Simulation summary

r2SCAN-D4//ωB97X-D3(BJ) predicts that the gas-phase ion-pair formation e⁻ + NbF2Cl → NbFCl⁺ + F⁻ + e⁻ (remark: not checked against measurements) has a thermochemical threshold energy at 0 K of 10.80 eV.
r2SCAN+rVV10 predicts that a vacuum-separated Hf0.5Zr0.5O2 (101) slab containing 12 cation planes and constructed from the non-centrosymmetric orthorhombic structure (space group Pca2_1) (polar axis c, Hf and Zr in alternate planes, bare) (remark: not checked against measurements; includes the effect of the field from its faces' net charge; it may have no barrier to the lower form; only metastable) has an excess stress per face along the cell's 5.04 Å edge (positive if tensile) of -4.01 N/m, an excess stress per face perpendicular to the cell's 5.04 Å edge (positive if tensile) of 1.15 N/m and a magnitude of the shear excess stress per face along the cell's 5.04 Å edge of 0.24 N/m.
RPBE ΔSCF on r2SCAN+rVV10 geometries predicts that a Si atom (in C2H6Si; bonded to 2 C, and to 3 Mo of the surface) of the adsorbed product of the step SiMe3* → SiMe2* + Me* (earlier: SiMe3(NMe2) dissociates at its bond to NMe2) on clean Mo(110) (coverage 0.89 per nm²) (remark: not checked against measurements; the product may have lower forms) has a core-level Si 2p3/2 binding-energy shift (relative to Si bonded to N and 3 C in gaseous SiMe3(NMe2), after adding the adsorbate-free surface's work function) of -2.05 eV.
LDA on r2SCAN+rVV10 geometries gives a substrate-free film comprising 5 (111) cation planes of the cubic ZrO2 crystal (P-43m) (at +1.5% biaxial strain, bare, held to its symmetry) (remark: not checked against measurements) an energy of the equally strained crystal that it was cut from relative to the bulk monoclinic (P21/c) phase without strain of 95.3 meV per cation.
r2SCAN + T-matrix and Boltzmann transport gives substitutional aluminum in C [Fd-3m] (charge +1, 2 unpaired electrons, no free-carrier scattering, 1e20 defects/cm³, 300 K, relaxation-time approximation) (remark: this method missed its lab check on dopants that give free carriers; leaves out scattering by the defect's spin or reorientation; rough, as its spin state depends on the k-points; sensitive to a small gap between the defect's levels) a phonon frequency (below which 50% of the heat is carried) of 5.4 THz and a phonon mean free path (below which 50% of the heat is carried) of 1300 nm.
r2SCAN+rVV10 predicts that one CO2 molecule in porous organosilicate glass (SiCOH) with two methyl groups to three Si (modelled as Si27C18O45H54) (at one cell's lowest site, centred 2.5 Å from the nearest atom of the undisturbed glass, closest contact C to H 2.78 Å, at rest) (remark: the glass is a bond-switching model) has a Bader charge of the molecule of -0.01 e, a longest bond length in the molecule of 1.170 Å, a largest displacement of an atom of the glass of 0.36 Å and a strain energy of the glass of 0.03 eV.
HSE06 on r2SCAN+rVV10 geometries gives Si-alloyed polar Pca2₁ ZrO2 with Si on 6.25% of cation sites (clamped to the polar phase's (001) plane at -1% biaxial strain, in its own lowest orientation, one quasi-random Zr30Si2O64 cell) (remark: not checked against measurements) a highest filled level relative to the polar Pca21 film's (aligned at the anions) of 0.00 eV and a lowest empty level relative to the polar Pca21 film's (aligned at the anions) of 0.00 eV.
BEEF-vdW on rev-vdW-DF2 geometries gives an ordered monolayer of the alkyne C14H26 (R-C≡CH → RCC* + ½ H2, R = dodecyl) on clean W(110) (4.72 molecules per nm², 1 per cell) (remark: this kind of calculation missed its lab check; such changes were mostly too negative) a change in work function on coating of -1.03 eV.